Computed values

Crystal & System & Method & Remark & Result \\
\hline
an isolated pair of neutral Li and Xe atoms & lowest electronic state found, relative to the separate atoms & scalar-relativistic ωB97M-V & not checked against measurements & interaction potential at an internuclear distance of 1.4 Å 12.82 eV; interaction potential at an internuclear distance of 1.5 Å 9.196 eV; interaction potential at an internuclear distance of 1.6 Å 6.571 eV; interaction potential at an internuclear distance of 1.8 Å 3.342 eV; interaction potential at an internuclear distance of 2 Å 1.724 eV; interaction potential at an internuclear distance of 2.2 Å 0.927 eV \\
bare TiN(100) & Ru atom (bonded to 7 C) of intact adsorbed tricarbonyl(2,3-dimethylbutadiene)ruthenium, coverage 0.86 per nm² & PBEsol ΔSCF on r2SCAN+rVV10 geometries & its lab check passed, but had no case like this; its calibration, in a metal, may not carry over; less sure for a transition metal in a compound & Ru 3d5/2 core-electron binding energy (CEBE) from E_F on a scale anchored to one measured line 281.17 eV \\